Formula, Space group, Theory, Calculated Eg [eV], measured
NiLaSi, I4_1md, WC, 0.00, "band gap = 0 eV (a metal, no gap)"